Calculated properties

According to mBEEF, a substitutional yttrium impurity at the calcium site in Ca₂IrSn₈ in P4/mmm (substituted fraction x = 1/8) (remark: doubtful: it includes the strain energy of another functional's geometry) has a substitution energy of -0.27 eV. At the DFT (r2SCAN) level, a substitutional phosphorus impurity at the oxygen site (next to 4 La) in La₂O₇Zr₂ pyrochlore (substituted fraction x = 1/28) shows a substitution energy of 9.69 eV. According to N12, Ag substituting for Pt in Pt2PdSi4 in R-3m (1 in 8) (remark: doubtful: it includes the strain energy of another functional's geometry) has a substitution energy of 2.77 eV. At the DFT (LDA) level, a substitutional arsenic impurity at the sulfur site (site 2 of 3) in CuS₇SiY₃ in P6₃ (substituted fraction x = 1/14) (remark: doubtful: it includes the strain energy of another functional's geometry) shows a substitution energy of 3.02 eV. At the r2SCAN+SOC level, a substitutional palladium impurity at the aluminum site (site 3 of 3) in Al₅W in P6₃22 (substituted fraction x = 1/30) (remark: doubtful: it includes the strain energy of another functional's geometry) shows a substitution energy of -0.69 eV. According to DFT (r2SCAN), a substitutional sodium impurity at the calcium site in CaO₃Ru in P6₃22 (substituted fraction x = 1/6) has a substitution energy of 3.51 eV. According to DFT (LDA), a substitutional boron impurity at the silicon site (site 8 of 9) in ordered Sn₀.₃₇₅Ge₀.₀₆₂₅Si₀.₅₆₂₅ in Cm (substituted fraction x = 1/27) (remark: doubtful: it includes the strain energy of another functional's geometry) has a substitution energy of 1.14 eV. According to PET-OMat-S (machine-learned potential), a substitutional calcium impurity at the titanium site in Si₂Ti in P3₂12 (substituted fraction x = 1/9) has a substitution energy of 3.00 eV. At the PBEsol+D3(BJ) level, Ag substituting for Hg in Cd2Hg2SeTe3 in P-4m2 (1 in 8) (remark: doubtful: it includes the strain energy of another functional's geometry) shows a substitution energy of 0.79 eV. At the DFT (r2SCAN) level, a substitutional niobium impurity at the hafnium site (15-fold site) in Hf₃Se in Cmcm (substituted fraction x = 1/18) shows a substitution energy of 0.77 eV. At the PET-OMat-S (machine-learned potential) level, a substitutional copper impurity at the manganese site in I₃MnRb in P6₃/mmc (substituted fraction x = 1/6) shows a substitution energy of 1.15 eV. At the hybrid DFT (HSE06) level, Sn substituting for Ga in V3GaC2 in P63/mmc (1 in 8) (remark: doubtful: it includes the strain energy of another functional's geometry) shows a substitution energy of 0.97 eV. According to PET-OMat-S (machine-learned potential), a substitutional indium impurity at the cadmium site (site 1 of 3) in Cd₃Mg₂S₆Zn in P3m1 (substituted fraction x = 1/12) has a substitution energy of 0.60 eV. At the DFT-PBEsol level, a substitutional copper impurity at the gold site in Au₂InLu₂ in P4/mbm (substituted fraction x = 1/12) shows a substitution energy of 1.07 eV. At the DFT (LDA) level, a substitutional zinc impurity at the silver site in Ag₂GeSTe₂ in Cm (substituted fraction x = 1/12) (remark: doubtful: it includes the strain energy of another functional's geometry) shows a substitution energy of -0.67 eV. At the DFT (LDA) level, a substitutional sulfur impurity at the chlorine site in Br₂Cl₄GeRb₂ in I4/mmm (substituted fraction x = 1/16) shows a substitution energy of 2.72 eV. According to optB88-vdW, a substitutional sulfur impurity at the nitrogen site in Ga₂NTi₃ in P4₁32 (substituted fraction x = 1/4) (remark: doubtful: it includes the strain energy of another functional's geometry) has a substitution energy of 1.20 eV. At the DFT (r2SCAN) level, As substituting for O (site 2 of 4) in Ti3SnO8 in P2 (1 in 16) shows a substitution energy of 7.81 eV. At the GAM level, a substitutional gallium impurity at the boron site in BCo₂SiZr in I4mm (substituted fraction x = 1/5) (remark: doubtful: it includes the strain energy of another functional's geometry) shows a substitution energy of 1.54 eV. At the DFT-PBEsol level, a substitutional niobium impurity at the tantalum site in Mg₃Pd₄Ta in P4/mmm (substituted fraction x = 1/4) shows a substitution energy of -0.02 eV. According to DFT (LDA), a substitutional bismuth impurity at the niobium site in β-CNb₂ (substituted fraction x = 1/18) (remark: doubtful: it includes the strain energy of another functional's geometry) has a substitution energy of 4.39 eV. According to r2SCAN+rVV10, a substitutional chlorine impurity at the sulfur site (next to 3 Mo) in MoS₄Ta in P6̄m2 (substituted fraction x = 1/16) (remark: doubtful: it includes the strain energy of another functional's geometry) has a substitution energy of 0.57 eV. At the DFT-PBEsol level, Nb substituting for Ti (8-fold site) in Ti5Si3 in P63/mcm (1 in 20) shows a substitution energy of 0.27 eV. At the DFT-PBEsol level, As substituting for Pd in TaPd in P4/nmm (1 in 16) shows a substitution energy of 0.59 eV. At the hybrid DFT (HSE06) level, a substitutional platinum impurity at the lithium site in Br₄Li₂Mn in Cmmm (substituted fraction x = 1/8) shows a substitution energy of 4.52 eV. At the hybrid DFT (HSE06) level, a substitutional nitrogen impurity at the carbon site in tetragonal C₂Y in I4/mmm (substituted fraction x = 1/16) shows a substitution energy of -0.89 eV. At the hybrid DFT (HSE06) level, a substitutional cadmium impurity at the germanium site in α-GeSe (substituted fraction x = 1/16) (remark: doubtful: it includes the strain energy of another functional's geometry) shows a substitution energy of -0.26 eV. According to DFT-PBEsol, a substitutional germanium impurity at the aluminum site (next to 1 As and 3 P) in Al₃AsGa₃P₅ in P2 (substituted fraction x = 1/6) has a substitution energy of 1.73 eV. According to DFT (r2SCAN), Ge substituting for Si (site 2 of 2) in CaZrIr4Si4 in P4/mmm (1 in 16) has a substitution energy of 0.70 eV.